First-principles data

Task: estimate the r2SCAN result for Heusler MnRu2Ga (Fm-3m) (remark: not the ground state).
Answer: electronic density of states near the Fermi level (within about 0.2 eV) 0.425 states/eV per atom, average band velocity magnitude at EF 3.706 10⁵ m/s, spin polarization near the Fermi level 69.82 % and largest local spin magnetic moment μ_spin 3.053 Bohr magnetons